DFT results

WTlOBr₄ in No. 12, neutral vacancy on the Br sublattice (site 2 of 2), relative to the pure elements, supercell of 28 atoms; rVV10 (remark: doubtful: the cell isn't fully relaxed); formation energy 2.51 eV
NbWMoCo₅ in No. 38, neutral vacancy on the Mo sublattice, relative to the pure elements, supercell of 32 atoms; PBEsol; formation energy 1.23 eV
UFe₃B₂ in No. 191, neutral vacancy on the U sublattice, relative to the pure elements, supercell of 36 atoms; LDA (remark: doubtful: it includes the strain energy of another functional's geometry); formation energy 4.40 eV
Ru2CoAl3 in P4/nmm, neutral Ru-on-Al antisite (8-fold site), 24-atom cell, from the pure elements; HSE06 (remark: doubtful: it includes the strain energy of another functional's geometry); formation energy 1.29 eV
HfZr4TiN6 in Pm, neutral N vacancy (next to 2 Hf, 1 Ti and 3 Zr), 24-atom cell, from the pure elements; AM05 (remark: doubtful: it includes the strain energy of another functional's geometry); formation energy 3.64 eV
Sc₂PAs in No. 194, neutral vacancy on the P sublattice, relative to the pure elements, supercell of 32 atoms; BEEF-vdW (remark: doubtful: it includes the strain energy of another functional's geometry); formation energy 3.45 eV
Cs₂Se₂O₅ in No. 1, neutral vacancy on the O sublattice (site 4 of 5), relative to the pure elements, supercell of 27 atoms; PBEsol; formation energy 2.35 eV
HfIr₆Si₄ in No. 187, neutral vacancy on the Si sublattice (6-fold site), relative to the pure elements, supercell of 33 atoms; r²SCAN+SOC (remark: doubtful: it includes the strain energy of another functional's geometry); formation energy 2.85 eV
YScN₂ in No. 166, neutral vacancy on the Y sublattice, relative to the pure elements, supercell of 28 atoms; WC (remark: doubtful: it includes the strain energy of another functional's geometry); formation energy 8.68 eV
Mn₆N in No. 12, neutral vacancy on the Mn sublattice, Mn-rich limit, 28-atom supercell; r2SCAN (remark: doubtful: the cells may be in different spin or electronic states, so their differences needn't come from the stated change); formation energy -5.28 eV
PbSnS₂ in No. 12, neutral vacancy on the Sn sublattice (site 1 of 3), relative to the pure elements, supercell of 48 atoms; r2SCAN; formation energy 0.62 eV
NiPtF₆ in No. 148, neutral Cu interstitial, relative to the pure elements, supercell of 32 atoms; BLYP (remark: doubtful: it includes the strain energy of another functional's geometry); formation energy 2.06 eV
Al3As2Sb in Pm, neutral Sb-on-As antisite (site 3 of 4), 48-atom cell, from the pure elements; PBEsol+D3(BJ) (remark: doubtful: it includes the strain energy of another functional's geometry); formation energy 0.52 eV
TiCrAl₆ in No. 123, neutral vacancy on the Cr sublattice, relative to the pure elements, supercell of 32 atoms; SCAN+rVV10 (remark: doubtful: it includes the strain energy of another functional's geometry); formation energy 1.48 eV
C49 HfGe₂, neutral vacancy on the Hf sublattice, Hf-rich limit, 30-atom supercell; rev-vdW-DF2 (remark: doubtful: it includes the strain energy of another functional's geometry); formation energy 2.11 eV
TaNb₃VN₅ in No. 38, neutral vacancy on the Nb sublattice (site 3 of 3), relative to the pure elements, supercell of 50 atoms; r2SCAN; formation energy 4.00 eV